compound, functional, remark, "Em(Co_i) along [001], interstitial or interstitialcy [eV]", "Em(Co_i) along [1-30], interstitial or interstitialcy [eV]"
Co diffusion along the Σ5(310)[001] symmetric tilt GB in bcc Nb, r2SCAN, "this method missed its lab check; metastable, as the host can rebuild around the defect", 0.05, 0.05